Computed values

## Ca₄In₂Ga (R3̄m, No. 166)
r2SCAN meta-GGA results
modulus of the gallium nuclear quadrupole coupling e²Qq/h: 2.52 MHz
highest nuclear quadrupole resonance frequency of gallium: 1.26 MHz

## Zr4Ru2In5 (P2/m)
r2SCAN meta-GGA results
minimum zirconium–ruthenium bond distance d_min: 2.64 Å
minimum ruthenium–indium bond distance d_min: 2.84 Å
minimum In–In interatomic distance: 2.99 Å